First-principles data

CdClF2Tl [P4mm, no. 99] by r2SCAN+rVV10 => mass per unit volume 6.26 g/cc, formation energy with respect to competing phases 60 meV/atom, E_coh 3.27 eV per atom
CoFeSc [Imma, no. 74], (0 3 1) face by DFT (r2SCAN) => surface energy 2.23 J/m^2
GdLiMg5O12Sr5 [P2_1/m, no. 11] by DFT (r2SCAN) => formation energy from the elements -2.90 eV per atom
CdNi4Zr [F-43m, no. 216] by DFT (r2SCAN) => formation energy from the elements -0.34 eV per atom
C3TaZr2 [Immm, no. 71] by DFT (r2SCAN) => K0 266 GPa
Bi5Pt3Se [P31m, no. 157] by r2SCAN+D4 => G 17 GPa, Young's modulus E 46 GPa
K2MoNaO5 [Pbcm, no. 57] by r2SCAN+U => formation energy from the elements -1.87 eV per atom
GeOsRe3V3 [R-3m, no. 166] by DFT (r2SCAN) => cell volume per atom 13.8 Å³/atom
SnTe27Zn26 [F-43m, no. 216] by hybrid DFT (HSE06) => calculated SOC-corrected band gap 0.93 eV
LiC32O4N2H33 [P1, no. 1] by r2SCAN+D4 => formation energy from the elements -0.14 eV per atom
GePd6PtTe2 [I4mm, no. 107], (1 0 5) face by DFT (r2SCAN) => surface energy 0.63 J/m^2
PbSn3Te4 [Pm-3m, no. 221], (1 0 0) face by r2SCAN+rVV10 => surface energy 0.34 J/m^2
Cd2O6ScTa [P2_1/c, no. 14] by hybrid DFT (HSE06) => calculated bandgap 4.23 eV
N9Sc5Zn6 [R-3m, no. 166], neutral N monovacancy, in the nitrogen-rich limit by DFT (r2SCAN) => formation enthalpy 0.36 eV
arsenic trisulfide (As2S3) [P2_1/c, no. 14] by the study of doping limits (r2SCAN+rVV10, against HSE06's band edges) => n-type pinning energy below the CBM 0.37 eV, p-type doping limit above the VBM 0.07 eV
BH2O5V [P-1, no. 2], (-1 1 1) face by r2SCAN+U+rVV10 => surface energy 0.40 J/m^2